Formula  Method  Ideal work of separation [J/m²]  Shortest nearest-neighbour distance across the interface [Å]  Work function difference (PtCoO2 minus WSi2) [eV]
delafossite PtCoO2(01-12) on top of tetragonal WSi2(101)  r2SCAN+rVV10  2.53  1.72  -0.200